DFT results

gaseous InH2(iPr)⁻, doublet, anion of: dihydrido(isopropyl)indium by ωB97X-D3(BJ) -> central atom–ligand distance d(In–H) 1.795 angstrom, central atom–ligand distance d(In–C) 2.233 angstrom, angle C-In-H 109 degrees, ∠H–In–H 111 degrees
gaseous InH(OH), name: hydrido(hydroxo)indium by ωB97X-D3(BJ) -> central atom–ligand distance d(In–H) 1.756 angstrom, In–O interatomic distance 2.000 angstrom, angle H-In-O 114 degrees
the gas-phase ligand exchange In(CH3)3 + SiH2Cl2 → InH(CH3)2 + SiHCl2CH3 by ωB97X-D3(BJ) -> new In–H bond length in the first product 1.74 angstrom, BO_Mayer(In–H) of the new bond in product 1 0.93, Hirshfeld charge q(In) in the first product 0.55 e, r(Si–C) for the bond formed in the second product 1.85 angstrom, BO_Mayer(Si–C) of the new bond in product 2 1.15, q_Hirshfeld(Si) in product 2 0.36 e
gaseous [InH2(OMe)]2 by PBE0-D3(BJ) -> In-H bond distance, center to ligand 1.714 angstrom, In-O bond distance, center to ligand 2.158 angstrom, intrinsic atomic orbital charge on the central In 0.81 e, Bader charge of the central In atom 1.39 e, M–M distance, where M is the central atom 3.334 angstrom
gaseous InH2(NMe2)⁺, doublet, cation of: (dimethylamido)dihydridoindium by ωB97X-D3(BJ) -> central atom–ligand distance d(In–H) 1.676 angstrom, In–N interatomic distance 2.243 angstrom, ∠H–In–H 154 degrees, angle H-In-N 103 degrees
gaseous [InH2(OEt)]2 by PBE0-D3(BJ) -> In-H bond distance, center to ligand 1.716 angstrom, In-O bond distance, center to ligand 2.158 angstrom, intrinsic atomic orbital charge on the central In 0.79 e, Bader charge of the central In atom 1.39 e, M–M distance, where M is the central atom 3.333 angstrom
gaseous InH2(hmds)⁺, doublet, cation of: (bis(trimethylsilyl)amido)dihydridoindium by ωB97X-D3(BJ) -> central atom–ligand distance d(In–H) 1.688 angstrom, In–N interatomic distance 2.164 angstrom, ∠H–In–H 144 degrees, angle H-In-N 108 degrees
gaseous InH2Et⁺, doublet, cation of: ethyldihydridoindium by ωB97X-D3(BJ) -> central atom–ligand distance d(In–H) 1.669 angstrom, central atom–ligand distance d(In–C) 2.497 angstrom, angle C-In-H 99 degrees, ∠H–In–H 162 degrees
gaseous InH3(OMe2), name: (dimethyl ether)trihydridoindium by ωB97X-D3(BJ) -> central atom–ligand distance d(In–H) 1.730 angstrom, In–O interatomic distance 2.358 angstrom, min ∠H-In-H 118 degrees, maximum H-In-H angle 121 degrees, θ_min(H–In–O) 93 degrees, maximum H–In–O valence angle 96 degrees
gaseous InHEt, name: ethylhydridoindium by ωB97X-D3(BJ) -> central atom–ligand distance d(In–H) 1.763 angstrom, central atom–ligand distance d(In–C) 2.187 angstrom, angle C-In-H 119 degrees
gaseous InH3(NH2Me) by PBE0-D3(BJ) -> In-H bond distance, center to ligand 1.739 angstrom, In-N bond distance, center to ligand 2.373 angstrom, intrinsic atomic orbital charge on the central In 0.40 e, Bader charge of the central In atom 1.12 e
gaseous InHMeCl⁻, doublet, anion of: chlorohydrido(methyl)indium by ωB97X-D3(BJ) -> central atom–ligand distance d(In–H) 1.787 angstrom, In–C interatomic distance 2.209 angstrom, In–Cl interatomic distance 2.503 angstrom, angle C-In-Cl 102 degrees, angle C-In-H 114 degrees, angle Cl-In-H 104 degrees
gaseous InH2(NEt2)⁻, doublet, anion of: (diethylamido)dihydridoindium by ωB97X-D3(BJ) -> central atom–ligand distance d(In–H) 1.786 angstrom, In–N interatomic distance 2.148 angstrom, ∠H–In–H 113 degrees, θ_min(H–In–N) 102 degrees, maximum H–In–N valence angle 109 degrees
gaseous InH(NH2)2⁺, doublet, cation of: diamidohydridoindium by ωB97X-D3(BJ) -> central atom–ligand distance d(In–H) 1.655 angstrom, shortest In–N bond length (central atom to ligand) 1.942 angstrom, longest In–N distance from the central atom to a ligand 2.305 angstrom, θ_min(H–In–N) 105 degrees, maximum H–In–N valence angle 157 degrees, ∠N–In–N 97 degrees
gaseous InH2I, name: dihydridoiodoindium by ωB97X-D3(BJ) -> central atom–ligand distance d(In–H) 1.704 angstrom, In–I interatomic distance 2.628 angstrom, ∠H–In–H 130 degrees, angle H-In-I 115 degrees
gaseous InH(OtBu)⁺, singlet, cation of: (tert-butoxo)hydridoindium by ωB97X-D3(BJ) -> central atom–ligand distance d(In–H) 1.647 angstrom, In–O interatomic distance 1.888 angstrom, angle H-In-O 174 degrees
gaseous InH2(OSiMe3), name: dihydrido(trimethylsiloxo)indium by ωB97X-D3(BJ) -> central atom–ligand distance d(In–H) 1.705 angstrom, In–O interatomic distance 1.981 angstrom, ∠H–In–H 133 degrees, θ_min(H–In–O) 112 degrees, maximum H–In–O valence angle 115 degrees
gaseous InH(NEtMe)⁻, singlet, anion of: (ethylmethylamido)hydridoindium by ωB97X-D3(BJ) -> central atom–ligand distance d(In–H) 1.891 angstrom, In–N interatomic distance 2.153 angstrom, angle H-In-N 93 degrees
gaseous InH(OH)2⁻, doublet, anion of: hydridodihydroxoindium by ωB97X-D3(BJ) -> central atom–ligand distance d(In–H) 1.788 angstrom, shortest In–O bond length (central atom to ligand) 2.082 angstrom, longest In–O distance from the central atom to a ligand 2.095 angstrom, θ_min(H–In–O) 108 degrees, maximum H–In–O valence angle 111 degrees, ∠O–In–O 101 degrees
gaseous InH, name: indium monohydride by ωB97X-D3(BJ) -> In–H interatomic distance 1.838 angstrom
gaseous InHBr2, name: dibromohydridoindium by ωB97X-D3(BJ) -> In–H interatomic distance 1.692 angstrom, central atom–ligand distance d(In–Br) 2.435 angstrom, ∠Br–In–Br 113 degrees, angle Br-In-H 124 degrees
gaseous InH3(NHMe2), name: (dimethylamine)trihydridoindium by ωB97X-D3(BJ) -> central atom–ligand distance d(In–H) 1.738 angstrom, In–N interatomic distance 2.345 angstrom, min ∠H-In-H 118 degrees, maximum H-In-H angle 119 degrees, θ_min(H–In–N) 96 degrees, maximum H–In–N valence angle 98 degrees
the gas-phase ligand exchange In(CH3)3 + BH3 → InH(CH3)2 + BH2CH3 by ωB97X-D3(BJ) -> new In–H bond length in the first product 1.74 angstrom, BO_Mayer(In–H) of the new bond in product 1 0.93, Hirshfeld charge q(In) in the first product 0.55 e, r(B–C) for the bond formed in the second product 1.56 angstrom, BO_Mayer(B–C) of the new bond in product 2 1.16, q_Hirshfeld(B) in product 2 0.18 e